| crystal | space group | system | method | remark | mean electron mass [electron masses] |
|---|---|---|---|---|---|
| trigonal CaSn₂Te₃ | No. 164 | -1% (0001) biaxial strain | GLLB-SC | - | 0.19 |
| rhombohedral CsBiSSe | No. 160 | - | HSE06 | - | 0.22 |
| orthorhombic Sc₂Se₃ | No. 62 | - | r2SCAN+rVV10 | - | 0.55 |
| tetragonal Be₄MgTe₅ | No. 119 | - | WC | doubtful | 0.36 |
| BaLaNiSbO6 | Cm | at 4 GPa | r²SCAN | doubtful | 1.05 |
| KAsHf2O6 | Amm2 | at 9 GPa | GLLB-SC | - | 1.76 |
| zinc-blende BeTe | - | -1.2% uniaxial deformation along [110] | r²SCAN | - | 0.36 |
| rhombohedral InGaAl₃P₅ | No. 160 | (0001) plane strained biaxially by +3.6%, remaining dimensions unchanged | r²SCAN | - | 0.17 |
| orthorhombic HfSiO₄ | No. 65 | -1.2% (010) biaxial strain | r²SCAN | - | 0.59 |
| triclinic C₄H₉NO₂Se | No. 2 | [010] axis strained by +1%, remaining dimensions unchanged | rVV10 | doubtful | 2.26 |
| monoclinic HfSn₂S₅Se | No. 8 | external pressure of 0.5 GPa | LDA | - | 0.94 |
| rhombohedral MgSnN₂ | No. 166 | - | r²SCAN | - | 0.19 |